rhombohedral Sc6MoO12 in R-3, no. 148 was studied in DFT (r2SCAN), where its frequency of the highest phonon mode equals 808 cm^-1, its average phonon wavenumber equals 374 cm^-1, its Debye temperature from the first moment of the phonon density of states equals 717 K, its largest phonon band gap equals 34 cm^-1, its zero-point energy (ZPE) equals 69.6 meV atom⁻¹ and its heat capacity per unit mass at constant volume and 298 K equals 0.640 J/(g K). rhombohedral Zn2Sc2O5 in R3m, no. 160 was studied in DFT (r2SCAN), where its frequency of the highest phonon mode equals 796 cm^-1, its highest zone-center longitudinal optical phonon frequency equals 779 cm^-1, its average phonon wavenumber equals 338 cm^-1, its Debye temperature from the first moment of the phonon density of states equals 647 K, its largest phonon band gap equals 0 cm^-1 and its zero-point energy (ZPE) equals 62.8 meV atom⁻¹.